## neodymium titanium vanadium oxide Nd₂TiVO₆ (P2/c)
r²SCAN results
volume: 12 Å^3/atom